Computed values

* gaseous Cu(hfac)2(NH3), hfac: hexafluoroacetylacetonato: ωB97M-V//PBE0-D3(BJ) ground-state spin multiplicity 2
* short-circuited metal-ferroelectric-metal capacitor of P4mm PbZr0.5Ti0.5O3(001) with SrO-terminated SrMoO3(001) as the metal, 17 cation planes thick, ending in (Zr,Ti)O2, ordered alloy, cubic perovskite SrMoO3 strained to fit the film, abrupt single-domain model: r²SCAN+rVV10 (remark: not checked against measurements; carriers spilled into the film in r2SCAN+rVV10, so barriers and fields reflect a pinned band edge, not the interface) thickness-direction zero-field polarization of the structure midway through the film 70.1 μC/cm², electric displacement at the centre of the film 67.0 μC/cm²
* gaseous TaI5, 10 Pa in a N2 background of 100 Pa: unimolecular rate theory on ωB97M-V//PBE0-D3(BJ) (remark: this method missed its lab check on main-group rates; unsure, as CCSD(T) disagrees) log10 of the upper limit to the total single-step unimolecular decomposition rate in s⁻¹ at 100 °C -4.3, log10 of the upper limit to the total single-step unimolecular decomposition rate in s⁻¹ at 200 °C -0.5, log10 of the upper limit to the total single-step unimolecular decomposition rate in s⁻¹ at 300 °C 1.7, log10 of the upper limit to the total single-step unimolecular decomposition rate in s⁻¹ at 400 °C 3.1, temperature giving an upper bound of 0.01 s⁻¹ on the total first-order rate constant for one-step unimolecular decomposition 150 °C
* a free-standing (-101) film of 8 cation layers cut from monoclinic (P21/c) HfO2, at -3% biaxial strain, bare: one-shot HSE06 on r²SCAN+rVV10 orbitals and geometries (remark: not checked against measurements; the k-mesh can miss a band edge) electron affinity from the bulk CBM, averaged over both surfaces 1.94 eV
* pair of neutral H and In atoms in vacuum, lowest potential curve found, separated-atom asymptote set to zero: scalar-relativistic LDA (remark: not checked against measurements) pair potential V(r) at r = 0.25 Å 646.6 eV, pair potential V(r) at r = 0.3 Å 439.4 eV, pair potential V(r) at r = 0.35 Å 305.0 eV, pair potential V(r) at r = 0.4 Å 215.3 eV, pair potential V(r) at r = 0.45 Å 154.8 eV, pair potential V(r) at r = 0.5 Å 113.4 eV
* dissociation of Ti(O)H2⁻ into Ti(O)H and H⁻ in the gas phase: ωB97M-V//ωB97X-D3(BJ) (remark: not checked against measurements) energy change on dissociation at 0 K 3.60 eV
* post-reaction complex in the gas-phase reaction of MoOF4 with Si(OSiH3)3 to give MoOF3 and SiF(OSiH3)3, doublet; second reactant: a molecular model of an E′ centre, which is a threefold Si with an unpaired electron; surface modeled: silica: ωB97X-D3(BJ) Mo-F internuclear distance for the bond broken in going from reactants to products 3.66 Å, MBO(Mo–F) for the bond broken during the reaction 0.00, d(Si–F) for the bond formed by the reaction 1.58 Å, silicon-fluorine bond order from Mayer analysis for the bond that the reaction forms 1.24
* Al(CH3)2I adsorbed on Mo(111): RPBE//rev-vdW-DF2 (remark: the same calculation in rev-vdW-DF2 missed its lab check; some starts fell apart, so it may be short-lived) chemisorption or physisorption energy (negative if bound) -2.29 eV, E_f (vs. Al(s), CH4(g), HI(g), H2(g)) -1.95 eV
* β-Si3N4(0001) with NH2 and NH coverages of 6.0 and 6.0 nm⁻², band of the rock of NH2 bonded to Si (2 modes per cell) at the reacting site before the step N-H* + SiMe3Cl → N-SiMe3* + HCl, cell area 1.5 nm²: rev-vdW-DF2 (remark: not checked against measurements) integrated IR absorption intensity per cell, polarised along the surface normal 1.8 km/mol
* one W atom on free-standing monolayer 1H-WS2 with one W vacancy, as adsorbed: r²SCAN+rVV10 (remark: this method missed its lab check) atom-to-midplane distance of the sheet 0.00 Å
* monoclinic (P21/c) HfO2 with La on 12.5% of the cation sites, Ge on 6.25% of the cation sites and compensating vacancies on 3.12% of the O sites, stress-free, one quasi-random Hf26La4Ge2O62 cell: HSE06 (remark: not checked against measurements; the monoclinic phase is strongly distorted) ⟨ε_∞⟩ 4.20
* gaseous ZnMeF⁻, doublet, anion of: fluoro(methyl)zinc: ωB97X-D3(BJ) (remark: the ion is at best metastable) zero-point energy 0.960 eV, lowest harmonic frequency 39 cm^-1, maximum harmonic vibrational wavenumber 3114 cm^-1
* gas-phase reaction Ga(hfac)3 → Ga(hfac)2 + hfac, hfac: hexafluoroacetylacetonato: a collision-limit estimate on r²SCAN-D4//PBE0-D3(BJ) (remark: not checked against measurements) log₁₀ of the upper-bound high-pressure-limit rate coefficient in s⁻¹ at 200 °C -20.0, log₁₀ of the upper-bound high-pressure-limit rate coefficient in s⁻¹ at 300 °C -12.7, log₁₀ of the upper-bound high-pressure-limit rate coefficient in s⁻¹ at 400 °C -7.6
* gaseous Ni(CO)3(PMe3)⁻, doublet, anion of: tricarbonyl(trimethylphosphine)nickel: ωB97X-D3(BJ) (remark: the ion is at best metastable) largest ∠C–Ni–P 114 °
* subsurface interstitial H under the Si-terminated MnP-type RhSi(011) surface, axes b < a < c, 1.3 H atoms/nm², most stable site 2.15 to 4.3 Å deep: BEEF-vdW on rescaled rev-vdW-DF2 geometries (remark: the same calculation in rev-vdW-DF2 missed its lab check on pure metals) absorption energy of H relative to ½ H2(g) (negative = exothermic) 0.85 eV, ΔE vs. H(ads) 0.90 eV
* pristine Ru(0001), reaction [C5H6O2]H* + Ta(NMe2)5 → [C5H6O2]Ta(NMe2)4* + HNMe2 (Ta(NMe2)5 = pentakis(dimethylamido)tantalum) at a full inhibitor layer of acetylacetone (enol) (bound by Hacac → C5H7O2* + ½ H2; 2.5 per nm²), A = 1.57 nm², P = 10 Pa: transition-state theory on optB88-vdW//r²SCAN+rVV10 (remark: not checked against measurements; from a constrained structure, not a true saddle; with estimated vibrations) log10 of the site-normalized net reaction rate in s⁻¹ at 150 °C, with competing channels neglected -1.4, log10 of the site-normalized net reaction rate in s⁻¹ at 250 °C, with competing channels neglected -2.4, log10 of the site-normalized net reaction rate in s⁻¹ at 350 °C, with competing channels neglected -3.1
* CuZr2Ge4 (Cmcm, No. 63), r2SCAN cell and atomic positions, with b > a > c: r²SCAN + Boltzmann transport with a constant mean free path (remark: not checked against measurements) orbital MR (B ⊥ I, Bλ = 100 T nm, three-axis average) 3.4 %, orbital MR (B ⊥ I, Bλ = 1000 T nm, three-axis average) 75 %, longitudinal Lorentz-force magnetoresistance Δρ/ρ_0 (three-axis mean, B × mean free path = 100 T nm) 1.6 %, longitudinal Lorentz-force magnetoresistance Δρ/ρ_0 (three-axis mean, B × mean free path = 1000 T nm) 20 %
* Si (Fd-3m, No. 227), constant hydrostatic P = 4 GPa, tension ∥ [100], other σ_ij relaxed, σ and ε referenced to the state under P alone: r²SCAN transverse strain ε_⊥ orthogonal to [010] and the load under an applied tensile strain of 15% -3.3 %, transverse strain ε_⊥ orthogonal to [010] and the load under an applied tensile strain of 17.5% -3.7 %, transverse strain ε_⊥ orthogonal to [010] and the load under an applied tensile strain of 20% -4.1 %, transverse strain ε_⊥ orthogonal to [010] and the load under an applied tensile strain of 22.5% -4.5 %, transverse strain ε_⊥ orthogonal to [010] and the load under an applied tensile strain of 25% -5.3 %, transverse strain ε_⊥ orthogonal to [010] and the load under an applied tensile strain of 27.5% -6.6 %
* rutile TiO2 (P4_2/mnm, No. 136), arsenic at an interstitial site, dopant-favourable growth limit, μ_As − μ_As(elemental) = 0 eV: r²SCAN with HSE06 band edges (remark: a lower state may be missing; not checked against measurements) formation energy (charge +3, Fermi level at VBM) -4.21 eV, formation energy (charge +1, Fermi level at VBM) 2.12 eV
* bare TiN(100), ordered monolayer of the phosphonic acid C18H39O3P (R-PO(OH)2 → RPO3* + H2, R = octadecyl), 4.48 molecules per nm², 2 per cell: r²SCAN+rVV10 on rev-vdW-DF2 geometries (remark: not checked against measurements) work function of the bare surface 2.78 eV
* gaseous In(NMe2)3⁻, doublet, anion of: tris(dimethylamido)indium: ωB97X-D3(BJ) zero-point energy 6.569 eV
* ZnGaInO4 (P2/m, No. 10), oxygen–silicon defect pair (O_i–Si_Ga), Ga and Zn ordered in rows, charge 0, spin 1/2, about C1 symmetry, nucleus: Si with 5 O at 1.70 to 1.74 Å, part of the defect, 1.7 Å from the atom with the most spin: PBEsol on HSE06 geometries (remark: this charge is never the stable one) net spin within the atom's Voronoi cell -0.009 electrons
* dissociation of OsBr3⁻ into OsBr2 and Br⁻ in the gas phase: ωB97M-V//ωB97X-D3(BJ) (remark: not checked against measurements) energy change on dissociation at 0 K 2.34 eV
* alpha-quartz SiO2 (P3_221, No. 154), arsenic–aluminum defect pair (As_Si–Al_Si), charge 0, atom: O with 1 As at 1.64 Å and 1 Al at 1.81 Å, 1.6 Å from the defect: PBEsol ΔSCF on r²SCAN geometries (remark: such values missed their lab check) ΔBE(O 1s) vs. defect-free bulk 0.19 eV
* Cu interstitial in a-Al3O3N, total cell charge +2, mean over cells of the lowest-energy site: r²SCAN (remark: this method missed its lab check; a learned potential made the glass; charge or spin leaves the guest in some cells) nearest-neighbor distance of Cu 1.84 Å
* wurtzite GaN (P6_3mc, No. 186), fluorine–aluminum defect pair (F_N–Al_Ga), charge +2, atom: Al with 3 N at 1.85 to 1.86 Å and 1 F at 1.88 Å, part of the defect: HSE06 ΔSCF on r²SCAN geometries (remark: such values missed their lab check, which had only other elements) Al 2p XPS chemical shift vs. Al on the Ga site (q = 0) 1.57 eV
* aqueous cleavage of the Ge-Ge bond of GeH2(GeH3)-GeH3 (a cluster model of germanium) by HF with HCl, adduct-free direct pathway, 1 M etchant as a preformed complex, 3 added explicit waters: LC-ωPBE-D3(BJ)/SMD//B3LYP-D4 (remark: this method missed its lab check) Gibbs free energy of the reactant complex relative to the separated reactants at 25 °C 28.9 kJ mol⁻¹, activation free energy with respect to the isolated reactants at 25 °C (Ge–Ge scission with Ge–F formation and 2 H transfers) 172.2 kJ mol⁻¹, Gibbs energy ΔG of the post-reactive complex relative to the reactants at infinite separation (25 °C) 34.8 kJ mol⁻¹
* pair of neutral Hf atoms in vacuum, head-on impact, CM-frame energies, lowest electronic state obtained: scalar-relativistic LDA (remark: not checked against measurements) distance of closest approach at 300 eV 0.966 Å, distance of closest approach at 1000 eV 0.746 Å, distance of closest approach at 3000 eV 0.570 Å
* CH3NCH2 adsorbed on Si-terminated Mo3Si(110): RPBE//rev-vdW-DF2 (remark: the same calculation in rev-vdW-DF2 missed its lab check) chemisorption or physisorption energy (negative if bound) -0.68 eV, formation energy relative to CH4(g), NH3(g) and H2(g) 2.64 eV
* the aqueous equilibrium [NbO(OH)3(H2O)2] + H3PO4 ⇌ [NbO(H2PO4)(OH)2(H2O)2] + H2O, ligand, in any protonation state: phosphate: r²SCAN-D4/SMD//B3LYP-D4 with no outer waters (remark: not checked against measurements, and ωB97M-V/SMD's mean absolute error on binding constants is 8.1 log units) log K value for the reaction at 25 °C 6.3
* vacancy-compensated Cr-doped Pca2₁ Hf0.5Zr0.5O2, Cr on 18.8% of cation sites and vacancies on 4.69% of O sites, zero pressure, one Hf13Zr13Cr6O61 SQS: r²SCAN+rVV10 (remark: the cell is held, and may deform if free) mean Born effective charge on Cr atoms 3.35 e, mean Born effective charge on Hf atoms 5.16 e, mean Born effective charge on Zr atoms 5.31 e, mean Born effective charge on O atoms -2.56 e
* Sn–O bond cleavage in Sn(CH3)(OH)2-OSn(OH)2CH3 (tin-oxo photoresist cluster model) by HF in aqueous solution, 3 additional explicit water molecules, 1 M etchant, pathway in which the metal first binds the incoming group: PBE0-D3(BJ)/SMD//B3LYP-D4 (remark: this method missed its lab check; includes the metal's uptake of water; the metal may hold too few waters; forms with a further bridge, which can be much lower, were left out) free-energy change from the separated reactants to the third intermediate at 25 °C (scissile bond intact, incoming non-water group coordinated to the metal) -16.0 kJ mol⁻¹, Gibbs energy ΔG of the post-reactive complex relative to the reactants at infinite separation (25 °C) -20.5 kJ mol⁻¹